Computed values

According to DD-RSH-CAM, the point defect Li_Mg in orthorhombic Mg2AsN3 (space group Cmc21, #36) (remark: further charges may be stable) has a charge-state transition level (0/-) referenced to the VBM of 1.52 eV and a charge-state transition level (0/-) under the CBM of 3.43 eV.
At the HSE06 level, the point defect Li_Hg in orthorhombic Hg2ZnS3 (space group Cmc21, #36) (remark: further charges may be stable) shows a charge-state transition level (+/-) referenced to the VBM of 0.10 eV and a charge-state transition level (+/-) under the CBM of 1.16 eV.
According to HSE06, the point defect Cr_Mg in post-perovskite magnesium metagermanate (remark: further charges may be stable) has a charge-state transition level (2+/+) referenced to the VBM of 0.40 eV, a charge-state transition level (2+/+) under the CBM of 4.33 eV, a charge-state transition level (+/0) referenced to the VBM of 3.55 eV and a charge-state transition level (+/0) under the CBM of 1.18 eV.
At the r2SCAN with HSE06 band edges level, the point defect Al_Sn in hexagonal BaSnSi3O9 (space group P-6c2, #188) (remark: further charges may be stable) shows a charge-state transition level (0/-) referenced to the VBM of 1.88 eV and a charge-state transition level (0/-) under the CBM of 3.92 eV.
At the r²SCAN level, F on C's site next to vanadium (V, which isn't a vacancy) on Si's site in 4H-SiC (space group P63mc) (remark: F_C–V_Si(+4) may not be converged) shows a charge-state transition level (4+/3+) referenced to the VBM of 0.02 eV.
According to HSE06, O vacancy in LaV3O9 (space group P21/m) (site 2e at 0.07 0.25 0.35) (remark: further charges may be stable) has a charge-state transition level (2+/+) referenced to the VBM of 2.13 eV, a charge-state transition level (2+/+) under the CBM of 2.07 eV, a charge-state transition level (+/0) referenced to the VBM of 3.52 eV and a charge-state transition level (+/0) under the CBM of 0.68 eV.
At the DD-RSH-CAM level, the point defect H_i in triclinic Y4Zr3O12 (space group P-1, #2) (remark: further charges may be stable) shows a charge-state transition level (+/-) referenced to the VBM of 4.59 eV and a charge-state transition level (+/-) under the CBM of 2.57 eV.
At the DD-RSH-CAM level, the point defect V_As in tetragonal AgGa2AsSe2 (space group I-4m2, #119) (remark: further charges may be stable) shows a charge-state transition level (+/-) referenced to the VBM of 0.84 eV and a charge-state transition level (+/-) under the CBM of 0.35 eV.
At the HSE06 level, interstitial H in BaAuSF (space group Cmme) (remark: further charges may be stable) shows a charge-state transition level (+/-) referenced to the VBM of 1.35 eV and a charge-state transition level (+/-) under the CBM of 1.00 eV.
According to HSE06, the V_La-Ge_La associate in hexagonal lanthanum oxide (remark: the host may rearrange around Ge_La–v_La(-4); Ge_La–v_La(-4) may not be converged; Ge_La–v_La can rearrange into a lower defect) has a charge-state transition level (2-/4-) referenced to the VBM of 3.74 eV and a charge-state transition level (2-/4-) under the CBM of 1.56 eV.
According to HSE06, the point defect N_O in tetragonal YCuOSe (space group P4/nmm, #129) has a charge-state transition level (0/-) referenced to the VBM of 0.04 eV and a charge-state transition level (0/-) under the CBM of 2.39 eV.
At the PBE0 level, the Ge_Al-C_Al associate in α-alumina (space group R-3c, #167) (remark: C_Al–Ge_Al(-4) can rearrange into a lower defect; C_Al–Ge_Al(-4) has rearranged away from the named sites; the host may rearrange around C_Al–Ge_Al(-4); C_Al–Ge_Al(-4) may not be converged; C_Al–Ge_Al(-6) has rearranged away from the named sites; some electrons of C_Al–Ge_Al(-6) may be the host's own; C_Al–Ge_Al(-6) may not be converged) shows a charge-state transition level (4-/6-) referenced to the VBM of 7.93 eV.